DFT results

HSE06 hybrid DFT gives Ca on Hf's site next to N on O's site in monoclinic HfO2 (P21/c) (charge -2, spin 1/2, on the O site with 4 Hf at a mean 2.20 Å, about C1 symmetry, nucleus: O with 3 Hf at 2.04 to 2.17 Å, 2.77 Å from the atom with the most spin) a ¹⁷O HFC principal value Aii (lowest in magnitude) of -3.80 MHz, a ¹⁷O A-tensor eigenvalue of intermediate magnitude of -3.96 MHz, a ¹⁷O HFC principal value Aii (greatest in magnitude) of -20.6 MHz and a core contribution to the ¹⁷O Fermi contact term of 4.43 MHz.
HSE06 hybrid DFT gives F on O's site next to La on Zr's site in monoclinic ZrO2 (P21/c) (charge +1, spin 1/2, on the O site with 3 Zr at a mean 2.09 Å, about C1 symmetry, nucleus: O with 1 O at 2.10 Å and 4 Zr at 2.22 to 2.47 Å, 2.1 Å from the atom with the most spin) (remark: a lower, rearranged state exists) a ¹⁷O HFC principal value Aii (lowest in magnitude) of 1.72 MHz, a ¹⁷O A-tensor eigenvalue of intermediate magnitude of 2.63 MHz, a ¹⁷O HFC principal value Aii (greatest in magnitude) of -221 MHz and a core contribution to the ¹⁷O Fermi contact term of 64.0 MHz.
HSE06 hybrid DFT predicts that Hf on Al's site next to a vacancy of O in α-Al2O3 (R-3c) (charge 0, spin 1/2, about C1 symmetry, nucleus: O with 4 Al at 1.86 to 2.02 Å, 3.01 Å from the atom with the most spin) has a ¹⁷O HFC principal value Aii (lowest in magnitude) of -26.7 MHz, a ¹⁷O A-tensor eigenvalue of intermediate magnitude of -27.0 MHz, a ¹⁷O HFC principal value Aii (greatest in magnitude) of -38.2 MHz and a core contribution to the ¹⁷O Fermi contact term of 2.32 MHz.
HSE06 hybrid DFT predicts that a Mo dopant on an In site adjacent to a Ga dopant on an In site in bixbyite In2O3 (Ia-3) (charge +2, spin 1/2, on the In site with 6 O at a mean 2.19 Å and the In site with 6 O at a mean 2.19 Å, about C1 symmetry, nucleus: O with 1 Mo at 1.94 Å and 3 In at 2.25 to 2.36 Å, 1.94 Å from the atom with the most spin) has a ¹⁷O HFC principal value Aii (lowest in magnitude) of 3.75 MHz, a ¹⁷O A-tensor eigenvalue of intermediate magnitude of 5.82 MHz, a ¹⁷O HFC principal value Aii (greatest in magnitude) of -17.9 MHz and a core contribution to the ¹⁷O Fermi contact term of 3.75 MHz.
HSE06 hybrid DFT gives Mg on Hf's site next to a vacancy of O in HfZrO4 (Pc) (polar orthorhombic phase, Hf and Zr in alternate (001) planes, charge +1, spin 1/2, on the O site with 2 Hf and 1 Zr at a mean 2.11 Å, about C1 symmetry, nucleus: O with 1 Mg at 2.06 Å, 2 Zr at 2.10 to 2.23 Å and 1 Hf at 2.21 Å, 2.84 Å from the atom with the most spin) (remark: this charge is never the stable one) a ¹⁷O HFC principal value Aii (lowest in magnitude) of -0.41 MHz, a ¹⁷O A-tensor eigenvalue of intermediate magnitude of -0.46 MHz, a ¹⁷O HFC principal value Aii (greatest in magnitude) of -11.8 MHz and a core contribution to the ¹⁷O Fermi contact term of 2.93 MHz.
HSE06 hybrid DFT gives a Sn dopant on a Si site adjacent to an Al dopant on a Si site in low quartz (SiO2) (charge +1, spin 1, about C1 symmetry, nucleus: O with 1 Al at 1.81 Å and 1 Sn at 2.05 Å, with the most spin) (remark: HSE06, which gave the structure, may spread the hole too far) a ¹⁷O HFC principal value Aii (lowest in magnitude) of 40.2 MHz, a ¹⁷O A-tensor eigenvalue of intermediate magnitude of 43.0 MHz, a ¹⁷O HFC principal value Aii (greatest in magnitude) of -153 MHz and a core contribution to the ¹⁷O Fermi contact term of 55.2 MHz.
HSE06 hybrid DFT gives a Si dopant on a Ga site adjacent to a C dopant on an O site in β-Ga2O3 (C2/m) (charge 0, spin 1/2, on the Ga site with 4 O at a mean 1.84 Å and the O site with 3 Ga at a mean 1.87 Å, about C1 symmetry, nucleus: O with 1 Si at 1.68 Å and 2 Ga at 2.05 to 2.15 Å, 2.81 Å from the atom with the most spin) a ¹⁷O HFC principal value Aii (lowest in magnitude) of -5.15 MHz, a ¹⁷O A-tensor eigenvalue of intermediate magnitude of -5.27 MHz, a ¹⁷O HFC principal value Aii (greatest in magnitude) of -12.7 MHz and a core contribution to the ¹⁷O Fermi contact term of 1.67 MHz.
HSE06 hybrid DFT predicts that S at a substitutional site adjacent to O at a substitutional site in cubic diamond (C) (charge +1, spin 1/2, about Cs symmetry, nucleus: O with 2 C at 1.39 Å, part of the defect, 2.02 Å from the atom with the most spin) has a ¹⁷O HFC principal value Aii (lowest in magnitude) of -141 MHz, a ¹⁷O A-tensor eigenvalue of intermediate magnitude of -142 MHz, a ¹⁷O HFC principal value Aii (greatest in magnitude) of -179 MHz and a core contribution to the ¹⁷O Fermi contact term of 7.38 MHz.
HSE06 hybrid DFT gives the H interstitial adjacent to a La dopant on a Zr site in zircon (ZrSiO4) (charge +2, spin 1, about C1 symmetry, nucleus: O with 1 Si at 1.66 Å and 2 Zr at 2.23 to 2.31 Å, 7.93 Å from the atom with the most spin) (remark: the defect's images may have set the spin's place) a ¹⁷O HFC principal value Aii (lowest in magnitude) of 3.00 MHz, a ¹⁷O A-tensor eigenvalue of intermediate magnitude of 3.83 MHz, a ¹⁷O HFC principal value Aii (greatest in magnitude) of -96.6 MHz and a core contribution to the ¹⁷O Fermi contact term of 28.2 MHz.
HSE06 hybrid DFT gives a Tc dopant on a Ti site in tetragonal SrTiO3 (I4/mcm) (charge 0, spin 3/2, about C1 symmetry, nucleus: O with 1 Ti at 1.92 Å, 1 Tc at 1.99 Å and 3 Sr at 2.71 to 2.78 Å, 1.99 Å from the atom with the most spin, mean of 2 alike) (remark: some of the distortion may be the host's own) a ¹⁷O HFC principal value Aii (lowest in magnitude) of -1.47 MHz, a ¹⁷O A-tensor eigenvalue of intermediate magnitude of -1.71 MHz, a ¹⁷O HFC principal value Aii (greatest in magnitude) of 4.71 MHz and a core contribution to the ¹⁷O Fermi contact term of 2.53 MHz.
HSE06 hybrid DFT gives a P dopant on a Si site adjacent to a F dopant on an O site in hafnon (HfSiO4) (charge +1, spin 1/2, about Cs symmetry, nucleus: O with 1 Si at 1.64 Å and 2 Hf at 2.13 to 2.28 Å, 2.78 Å from the atom with the most spin, mean of 2 alike) (remark: this charge is never the stable one) a ¹⁷O HFC principal value Aii (lowest in magnitude) of -13.8 MHz, a ¹⁷O A-tensor eigenvalue of intermediate magnitude of -14.0 MHz, a ¹⁷O HFC principal value Aii (greatest in magnitude) of -38.5 MHz and a core contribution to the ¹⁷O Fermi contact term of 6.33 MHz.
HSE06 hybrid DFT predicts that a N dopant on an O site adjacent to a Hf dopant on an Y site in cubic Y2O3 (charge +1, spin 1/2, on the Y site with 6 O at a mean 2.28 Å, about C1 symmetry, nucleus: O with 4 Y at 2.21 to 2.34 Å, 4.66 Å from the atom with the most spin) has a ¹⁷O HFC principal value Aii (lowest in magnitude) of -2.78 MHz, a ¹⁷O A-tensor eigenvalue of intermediate magnitude of -2.82 MHz, a ¹⁷O HFC principal value Aii (greatest in magnitude) of -9.27 MHz and a core contribution to the ¹⁷O Fermi contact term of 1.74 MHz.
HSE06 hybrid DFT predicts that Co on Ti's site in rutile TiO2 (P42/mnm) (charge 0, spin 1/2, about C1 symmetry, nucleus: O with 3 Ti at 1.92 to 2.01 Å, 4.05 Å from the atom with the most spin) (remark: a lower, rearranged state exists) has a ¹⁷O HFC principal value Aii (lowest in magnitude) of 0.10 MHz, a ¹⁷O A-tensor eigenvalue of intermediate magnitude of 0.10 MHz, a ¹⁷O HFC principal value Aii (greatest in magnitude) of -1.52 MHz and a core contribution to the ¹⁷O Fermi contact term of 0.33 MHz.
HSE06 hybrid DFT gives a Na dopant on a Zn site adjacent to an Ag dopant on a Zn site in wurtzite ZnO (P63mc) (charge 0, spin 1, about Cs symmetry, nucleus: O with 3 Zn at 1.99 to 2.02 Å and 1 Ag at 2.10 Å, 2.1 Å from the atom with the most spin, mean of 2 alike) a ¹⁷O HFC principal value Aii (lowest in magnitude) of 1.64 MHz, a ¹⁷O A-tensor eigenvalue of intermediate magnitude of 4.83 MHz, a ¹⁷O HFC principal value Aii (greatest in magnitude) of -80.2 MHz and a core contribution to the ¹⁷O Fermi contact term of 25.4 MHz.
HSE06 hybrid DFT predicts that an Y dopant on a Ge site in tetragonal GeO2 (charge 0, spin 1/2, about Cs symmetry, nucleus: O with 3 Ge at 1.88 to 1.93 Å, 2.58 Å from the atom with the most spin, mean of 2 alike) has a ¹⁷O HFC principal value Aii (lowest in magnitude) of 0.45 MHz, a ¹⁷O A-tensor eigenvalue of intermediate magnitude of 0.85 MHz, a ¹⁷O HFC principal value Aii (greatest in magnitude) of -22.9 MHz and a core contribution to the ¹⁷O Fermi contact term of 6.22 MHz.
HSE06 hybrid DFT predicts that Li on Mg's site next to a vacancy of Mg in MgO (Fm-3m) (charge -1, spin 1, about C2v symmetry, nucleus: O with 6 Mg at 2.09 to 2.15 Å, 2.89 Å from the atom with the most spin, mean of 2 alike) has a ¹⁷O HFC principal value Aii (lowest in magnitude) of 1.15 MHz, a ¹⁷O A-tensor eigenvalue of intermediate magnitude of 1.17 MHz, a ¹⁷O HFC principal value Aii (greatest in magnitude) of -9.00 MHz and a core contribution to the ¹⁷O Fermi contact term of 2.73 MHz.